First-principles data

At the r²SCAN level, CsRb2InBr3Cl (Pm) (+1.6% biaxial strain in the (001) plane) shows a lowest optical phonon frequency at Γ (imaginary shown as negative) of -26.04 1/cm, a mean clamped-ion dielectric constant of 2.825 and a directionally averaged long-wavelength refractive index of 1.681.

According to HISS, NbRh (P4/mmm) (+3.6% shear strain between [100] and [001]) has a lowest optical phonon frequency at Γ (imaginary shown as negative) of 157.4 1/cm.

According to SevenNet-0+D3(BJ) (machine-learned potential), Ba3Ti2O7 (I4/mmm, no. 139) has a lowest optical phonon frequency at Γ (imaginary shown as negative) of -161.4 1/cm.

At the MACE-MPA-0 (machine-learned potential) level, MgMn3SeSTe2 (Pm, no. 6) (remark: not the ground state) shows a lowest optical phonon frequency at Γ (imaginary shown as negative) of 43.52 1/cm.

At the r²SCAN+D4 level, CsNa2BiBr6 (R3, no. 146) shows a lowest optical phonon frequency at Γ (imaginary shown as negative) of 29.94 1/cm, a mean clamped-ion dielectric constant of 3.271, a directionally averaged long-wavelength refractive index of 1.809 and an extraordinary minus ordinary refractive index of -0.018.

At the GFN1-xTB (tight binding) level, titanium trisulphide (Cmcm, no. 63) (+0.75% biaxial strain in the (010) plane) (remark: doubtful: it relaxed to a cell whose proportions differ from the given one's by over 8%) shows a lowest optical phonon frequency at Γ (imaginary shown as negative) of 99.55 1/cm.

At the r²SCAN level, CaLa2TiO6 (R3, no. 146) (remark: doubtful) shows a lowest optical phonon frequency at Γ (imaginary shown as negative) of 51.84 1/cm, a mean clamped-ion dielectric constant of 4.741, a directionally averaged long-wavelength refractive index of 2.178 and an extraordinary minus ordinary refractive index of -0.054.

At the r²SCAN level, wurtzite boron monophosphide (P63mc, no. 186) (-2.4% uniaxial strain along [0001]) shows a lowest optical phonon frequency at Γ (imaginary shown as negative) of 216.8 1/cm, a mean clamped-ion dielectric constant of 8.656, a directionally averaged long-wavelength refractive index of 2.942 and an extraordinary minus ordinary refractive index of 0.043. In the lab, unstrained BP (F-43m) shows an electronic permittivity of 7.8 (300 K). In the lab, unstrained BP (zincblende, F-43m) shows a refractive index of 3.1 (300 K).